Simulation summary

| crystal | symmetry | system | method | remark | result |
|---|---|---|---|---|---|
| Al(CH3CH(CH2)CH3)(Me-amd) adsorbed on Al/Ir-terminated IrAl(110) | - | Me-amd: N,N'-dimethylacetamidinate | rev-vdW-DF2 | - | longest Al-N bond length in the adsorbate 2.05 Å; longest C-N bond length in the adsorbate 1.47 Å |
| Si(111)-H surface | - | reaction GaCl3(g) + H* → GaCl2* + HCl(g) (exchange with a surface group; the two bonds swap partners) at a surface Si atom, 1.15 nm² cell | transition-state theory on rev-vdW-DF2//r2SCAN+rVV10 | not checked against measurements | log10 of the surface reaction rate constant in s⁻¹, starting from the adsorbed state, at 800 °C 7.3; log10 of the surface reaction rate constant in s⁻¹, starting from the adsorbed state, at 1000 °C 8.2 |
| second transition state in the aqueous cleavage of the Si-C bond of SiF3-CH3 (a cluster model of a low-k organosilicate) by OH⁻ with N(CH3)4⁺ | - | 3 further explicit waters, etchant at 1 mol/L, its parts already together, associative path; at this point: Si-O forms, Si-C breaks and H transfer | ωB97M-V/SMD//B3LYP-D4 | - | Si-C Wiberg bond order (bond to the leaving group) 0.37; IAO charge on the central Si atom 1.93 e; intrinsic atomic orbital (IAO) charge of the departing carbon -0.91 e; bond order (Wiberg) of the nascent Si–O bond 0.41 |
| lone Pb atom on a substrate-free pristine 1H-MoS2 single layer | - | at the transition state for passing through | r2SCAN+rVV10 | - | out-of-plane distance from the centre plane of the sheet 1.43 Å; QTAIM charge of Pb 0.84 e; local magnetic moment on the Pb atom from Hirshfeld partitioning 0.00 μ_B; total spin moment of the cell 0 μ_B; shortest Pb-S distance 2.33 Å; shortest Pb-Mo distance 2.62 Å |
| amorphous InGaZnO4 of low density (4.75 g/cm³) | - | O atom (neighbours Ga at 1.92 Å (which has 5 O), In at 2.08 Å (4 O), In at 2.10 Å (4 O); 2.61 Å from the defect) at interstitial H (charge -1; as H on metal; nearest metals Zn at 1.6 Å, In at 2.1 Å, Zn at 2.1 Å, Ga at 3.0 Å and In at 3.2 Å) | r²SCAN | not checked against measurements; a learned potential made the glass; usually not the lowest form at this charge; without the cell's charged background, about 0.2 eV higher per unit of positive charge; with the core hole its sign may differ | initial-state O 1s binding energy relative to the average for oxygen in the defect-free film -0.23 eV; initial-state chemical shift of the O 1s XPS binding energy from the same atom's defect-free value -0.80 eV |
| gas-phase dissociative ionization e⁻ + PdCp(NH2) → PdCp⁺ + NH2 + 2 e⁻ | - | - | PBE0-D3(BJ)//ωB97X-D3(BJ) | not checked against measurements | 0 K thermochemical limit for the reaction 9.06 eV |
| Hf0.5Zr0.5O2:Sn (Pca2₁, Sn on 6.25% of cation sites) | - | (001) film at +2% biaxial strain, one quasi-random Hf15Zr15Sn2O64 cell | DFT-LDA | not checked against measurements | tr(ε^S)/3 (static, relative) 24.8; out-of-plane static dielectric constant at fixed strain 25.6; ⟨ε∞⟩ 5.32; clamped static relative permittivity along a (long axis) 20.9; κ along b (static, fixed strain) 28.0; low-frequency dielectric constant along [001], the polar axis, at constant strain 25.6 |
| gaseous BH(OH2) | - | name: aquahydridoboron | binary-encounter-Bethe (BEB) theory on Hartree-Fock orbitals with an ωB97M-V threshold | not checked against measurements; a structure keeps a stray imaginary mode | total electron-impact ionization cross section at 8 eV 0.288 Å²; total electron-impact ionization cross section at 10 eV 1.01 Å²; total electron-impact ionization cross section at 12 eV 1.62 Å²; total electron-impact ionization cross section at 15 eV 2.33 Å²; total electron-impact ionization cross section at 20 eV 3.37 Å²; total electron-impact ionization cross section at 30 eV 4.73 Å² |
| amorphous-phase In2O3 | - | O atom (bonded to 4 In; 3.58 Å from the defect) at interstitial H (charge -1; as H on metal; nearest metals In at 1.9 Å, In at 2.0 Å, In at 2.9 Å, In at 3.1 Å and In at 3.1 Å) | r²SCAN | such values missed their lab check; a learned potential made the glass; usually not the lowest form at this charge | C_Q(¹⁷O) 2.75 MHz; electric field gradient asymmetry parameter 0.47 |
| an O vacancy with 2 N in place of 2 O beside it near the interface of amorphous Al2O3 on amorphous InGaZnO4 | - | 6.4 Å into the amorphous InGaZnO4 from interface 1 | r²SCAN | one site in one model; the defect moves or rebonds away from this site; a lower structure may be missing; includes a wider rearrangement of the stack; an unsure charge correction; not checked against measurements | ΔE of passivation exchanging atoms with molecular N2 and O2 (negative means exothermic), EF = midgap of amorphous InGaZnO4 7.65 eV |
| gas-phase reaction e + MoF5 → MoF4 + F⁺ + 2e | - | - | PBE0-D3(BJ)//ωB97X-D3(BJ) | not checked against measurements | 0 K thermochemical limit for the reaction 21.35 eV |
| cubic scandium sesquioxide | Ia-3 | scandium vacancy, charge -3, on the Sc site with 6 O at 2.12 Å | r²SCAN | - | O Bader charge (mean of 6 atoms, 2.4 Å from defect centre) -1.31 e; Sc Bader charge (mean of 6 atoms, 3.2 Å from defect centre) 2.06 e; Sc Bader charge (mean of 4 atoms, 3.7 Å from defect centre) 2.05 e |
| (11-20) 4H-SiC with a nitrided SiO2 dielectric | - | Si atom (bonded to 1 O at 1.62 Å, 1 N at 1.75 Å and 2 C at 1.87 Å; 0.7 Å into the 4H-SiC from the interface) in a stack | PBEsol ΔSCF on HSE06 geometries | atoms' shifts narrowly missed their lab check; one small model of the interface; the frozen core made Si's shifts 12% too large in test molecules | ΔEB(Si 2p) referenced to the average line position inside the 4H-SiC layer 0.86 eV; initial-state contribution to the Si 2p core-level shift relative to the mean line inside the 4H-SiC 0.38 eV; core-hole screening contribution to the Si 2p shift with respect to the average line in the interior of the 4H-SiC 0.48 eV |
| free-standing HfO2 slab (parent phase: monoclinic P21/c, orientation: (101), cation layers: 5) | - | bare | one-shot HSE06 on r2SCAN+rVV10 orbitals and geometries | not checked against measurements; the k-mesh can miss a band edge | IE (higher-E_vac face) 8.08 eV; ionisation potential referenced to the lower of the two faces' vacuum levels 7.36 eV; electron affinity χ on the side with the higher vacuum level 2.32 eV; electron affinity (EA) on the lower-vacuum-level side 1.60 eV; calculated electronic band gap (counting any surface states) 5.76 eV |
| transition state of the gas-phase protolysis Rh(C2H4)2Cp + CH3OH → Rh(C2H4)2(CH3O) + CpH | - | singlet path | ωB97X-D3(BJ) | - | magnitude of the imaginary vibrational frequency 575 cm^-1; net charge of the first reactant fragment from Hirshfeld population analysis 0.12 e |
| interstitial O2 molecule in Ga2O3 (amorphous) | - | at a site beside a void where it rests at charge 0 as a triplet O2 molecule, with O bonded to no metal, and O bonded to no metal, Fermi level at the conduction band minimum, against O2 gas | HISS | a learned potential made the glass; not checked against measurements, and a related check on crystals missed; without dispersion; one site in one model | formation energy of the defect in the 0 charge state 0.54 eV; formation energy of the defect in the -1 charge state -0.82 eV; formation energy of the defect in the -2 charge state -2.19 eV |